Computed values

r2SCAN gives the (001) surface of Sr2Sb2O2S3 [C2/m] (ending in half a plane of S over Sb) a tensile surface stress averaged over directions of -0.1 N/m.